β-Ga2O3, S_O-S_O, charge +1, spin 1/2, on the O site with 3 Ga at a mean 1.91 Å and the O site with 3 Ga at a mean 1.91 Å, about Ci symmetry, nucleus: Ga with 5 O at 1.93 to 2.09 Å and 1 S at 2.36 Å, 2.36 Å from the atom with the most spin, mean of 2 alike by PBEsol on HSE06 geometries (remark: this charge is never the stable one; the isotropic part lacks core polarization) -> Fermi contact term for ⁶⁹Ga 230 MHz, anisotropic part (A∥ − a_iso)/2 of the ⁶⁹Ga hyperfine interaction 15.1 MHz
wurtzite GaN, Mg_Ga-P_N, charge 0, spin 1/2, about C3v symmetry, nucleus: Ga with 3 N at 1.92 to 1.95 Å and 1 P at 2.23 Å, 2.23 Å from the atom with the most spin, mean of 3 alike by r2SCAN on HSE06 geometries (remark: the isotropic part lacks core polarization; in a test radical the isotropic part was over 25% off the all-electron value) -> Fermi contact term for ⁶⁹Ga -45.1 MHz, anisotropic part (A∥ − a_iso)/2 of the ⁶⁹Ga hyperfine interaction 2.67 MHz